Task: estimate the PBEsol ΔSCF on r²SCAN+rVV10 geometries result for a surface Cu atom (bonded to H and 8 Cu; level with the adsorbate-free surface's top heavy atom; one of 3 alike) beside reacted HCl (split into Cl (on Cu) and H (on Cu)) on bare Cu(100) (coverage 0.99 per nm²) (remark: other products may be lower).
Answer: Cu 2p3/2 core-level binding energy (CLBE, Fermi-level reference, aligned to one measured peak) 932.60 eV and Cu 2p3/2 binding energy shift relative to the substrate peak -0.21 eV

Task: estimate the PBEsol ΔSCF on r²SCAN+rVV10 geometries result for a surface Cu atom (bonded to O, and to I of the adsorbate; 0.6 Å below the adsorbate-free surface's top heavy atom; one of 2 alike) beside reacted SiH2I2 (split into H2ISi (on Cu and O) and I (on Cu)) on bare Cu2O(111) (coverage 0.81 per nm²) (remark: its lab check passed, but had no case like this; another termination may be more stable; the surface is metastable, as it has a lower form; includes a rearrangement of the slab; its calibration, in a metal, may not carry over; other products may be lower; less sure for a transition metal in a compound).
Answer: Cu 2p3/2 binding energy (referenced to the vacuum level of the adsorbate-free surface, calibrated to one measured line) 937.80 eV